Calculated properties

formula, symmetry, method, result
Ag2Mg3La, P6/mmm, r²SCAN, magnetic moment 0.00 μB per atom
Ta2Sb4O11, P-1, r²SCAN, formation energy -2.08 eV per atom